crystal, symmetry, system, functional, remark, result
TiZrHf₂N₄, "R3m, no. 160", +0.5% uniaxial strain along [11-20], SevenNet-0 (machine-learned potential), -, strain energy per atom 0.195 meV per atom; stress along the uniaxial loading direction (positive for tension) 1.131 GPa
Al₇Te₁₀, "R32, no. 155", +0.5% biaxial strain in the (10-10) plane, DFT (PBEsol), -, strain energy per atom 0.197 meV per atom; mean in-plane stress σ_∥ (positive = tensile) 0.237 GPa
beta-lithium nitride, -, +0.75% biaxial strain in the (10-10) plane, MACE-MPA-0 (machine-learned potential), -, strain energy per atom 0.461 meV per atom; mean in-plane stress σ_∥ (positive = tensile) 1.117 GPa
Nb₂TaB₂, "P4/mbm, no. 127", "+4.5% biaxial strain in the (001) plane, other dimensions held", PET-OMAD-S (machine-learned potential), -, strain energy per atom 78.84 meV per atom; mean in-plane stress σ_∥ (positive = tensile) 20.45 GPa
layered lithium niobite, -, -0.5% biaxial strain in the (0001) plane, WC, -, strain energy per atom 0.779 meV per atom; mean in-plane stress σ_∥ (positive = tensile) -2.653 GPa
GeSi₄, "Cm, no. 8", +1% biaxial strain in the (100) plane, Tersoff (force field), -, strain energy per atom 2.399 meV per atom; mean in-plane stress σ_∥ (positive = tensile) 1.846 GPa
AlGaIn₂O₆, "Cm, no. 8", "+3% biaxial strain in the (001) plane, other dimensions held", DFT (PBE), -, strain energy per atom 16.20 meV per atom; mean in-plane stress σ_∥ (positive = tensile) 7.133 GPa
scotlandite (lead sulfite), -, -1% uniaxial strain along [001], PET-OMat-S (machine-learned potential), -, strain energy per atom 0.220 meV per atom; stress along the uniaxial loading direction (positive for tension) -0.469 GPa
BiBaNa, "P6̄2m, no. 189", +1.5% biaxial strain in the (0001) plane, SevenNet-0 (machine-learned potential), -, strain energy per atom 1.845 meV per atom; mean in-plane stress σ_∥ (positive = tensile) 0.493 GPa
ScAlO₃ (scandium aluminate), "R3c, no. 161", -2.4% uniaxial strain along [0001], DFT (PBEsol), -, strain energy per atom 4.063 meV per atom; stress along the uniaxial loading direction (positive for tension) -5.162 GPa
LiGaS₂ (lithium thiogallate), "P2₁, no. 4", "+3.6% uniaxial strain along [100], other dimensions held", DFT (PBEsol), doubtful, strain energy per atom 5.135 meV per atom
SnGeO4, Cmmm, +0.75% shear strain between [100] and [001], RPBE, -, strain energy per atom 0.259 meV per atom; shear stress component 0.972 GPa
CuCoTa, "Cmcm, no. 63", +4.5% shear strain between [001] and [010], PET-OMat-S (machine-learned potential), -, strain energy per atom 5.876 meV per atom; shear stress component 3.159 GPa
hcp titanium, -, +1.8% shear strain between [0001] and [1-100], MEAM (force field), -, strain energy per atom 0.750 meV per atom; shear stress component 0.757 GPa
rock-salt tin selenide, -, +1.6% biaxial strain in the (001) plane, DFT (PBE), -, strain energy per atom 5.746 meV per atom; mean in-plane stress σ_∥ (positive = tensile) 1.890 GPa
Al4SbAs3, P-43m, "+1.5% biaxial strain in the (001) plane, other dimensions held", r2SCAN meta-GGA, -, strain energy per atom 5.244 meV per atom; mean in-plane stress σ_∥ (positive = tensile) 2.222 GPa
SnPb₄Se₅, "I4/mmm, no. 139", +0.75% shear strain between [100] and [001], GFN1-xTB (tight binding), -, strain energy per atom 0.074 meV per atom; shear stress component 0.116 GPa
GeSn₅N₈, "Pm, no. 6", +3% shear strain between [001] and [010], PBE+D3(BJ), -, strain energy per atom -1.115 meV per atom; shear stress component 0.915 GPa
theta-alumina, "C2/m, no. 12", +0.8% biaxial strain in the (001) plane, rigid-ion Morse (force field), -, strain energy per atom 1.228 meV per atom; mean in-plane stress σ_∥ (positive = tensile) 2.769 GPa
Mo₅W, "C2/m, no. 12", +2% biaxial strain in the (100) plane, MACE-MPA-0 (machine-learned potential), -, strain energy per atom 15.98 meV per atom; mean in-plane stress σ_∥ (positive = tensile) 7.846 GPa
InTlN₂, "Cm, no. 8", +3% shear strain between [001] and [010], AM05, -, strain energy per atom 2.102 meV per atom; shear stress component 1.368 GPa
Ti3SiO8, C2/m, -1% biaxial strain in the (001) plane, DFT (PBEsol), -, strain energy per atom 2.318 meV per atom; mean in-plane stress σ_∥ (positive = tensile) -3.570 GPa
Al₃GaAs₄, "Amm2, no. 38", "+2.4% biaxial strain in the (100) plane, other dimensions held", PET-MAD-S 1.6 (machine-learned potential), -, strain energy per atom 13.04 meV per atom; mean in-plane stress σ_∥ (positive = tensile) 3.626 GPa
Sn4GeS5Se5, P3m1, -2% uniaxial strain along [11-20], PBE+D3(BJ), -, strain energy per atom 2.979 meV per atom; stress along the uniaxial loading direction (positive for tension) -2.032 GPa